Computed values

At the ωB97X-D3(BJ) level, the gas-phase silylation Ni(CH2CHCH2)Cp + SiHCl3 → Ni(SiCl3)Cp + CH3CHCH2 shows a new H–C bond length in the second product of 1.10 angstrom and a Mayer bond order of the new H-C bond in the second product of 0.96.
According to ωB97X-D3(BJ), the reactant complex of the gas-phase protolysis MgCp2 + N2H4 → Mg(NH2NH)Cp + CpH (spin multiplicity 1) has a r(H–C) for the bond made in the reaction of 2.59 angstrom and a Mayer bond order (MBO) of the H–C bond created during the reaction of 0.00.
According to ωB97X-D3(BJ), the reactant complex of the gas-phase protolysis Ir(cod)Cp + HI → Ir(cod)I + CpH (singlet; cod: 1,5-cyclooctadiene) has a r(H–C) for the bond made in the reaction of 2.66 angstrom and a Mayer bond order (MBO) of the H–C bond created during the reaction of 0.00.
According to ωB97X-D3(BJ), the prereaction complex for gas-phase formation of In(NH2)3 and CH4 from In(CH3)(NH2)2 and NH3 by protonolysis (spin multiplicity 1) has a r(H–C) for the bond made in the reaction of 3.71 angstrom and a Mayer bond order (MBO) of the H–C bond created during the reaction of 0.00.
According to ωB97X-D3(BJ), the product complex of the gas-phase protolysis Ir(MeCp)(cod) + N2H4 → Ir(NH2NH)(cod) + MeCpH (singlet; MeCpH: 1-methylcyclopentadiene, cod: 1,5-cyclooctadiene) has a r(H–C) for the bond made in the reaction of 1.10 angstrom and a Mayer bond order (MBO) of the H–C bond created during the reaction of 0.92.
According to ωB97X-D3(BJ), the SnH2(CH3)2 + H2 → SnH3(CH3) + CH4 TS (protolysis, gas phase) (via the spin-singlet route) has a d(H–C) of the forming bond of 1.39 angstrom and a Mayer bond order (MBO) of the H–C bond being formed of 0.37.
According to ωB97X-D3(BJ), the transition state of the gas-phase protolysis Ru(C2H5)Cp(CO)2 + CH3OH → Ru(CH3O)Cp(CO)2 + C2H6 (singlet channel, step 2 out of 2) has a r(H–C) for the bond made in the reaction of 1.10 angstrom and a Mayer bond order (MBO) of the H–C bond created during the reaction of 0.97.
At the ωB97X-D3(BJ) level, the Sn(CH3)4 + PH3 → Sn(CH3)3(PH2) + CH4 TS (protolysis, gas phase) (via the spin-singlet route) shows a d(H–C) of the forming bond of 1.35 angstrom and a Mayer bond order (MBO) of the H–C bond being formed of 0.43.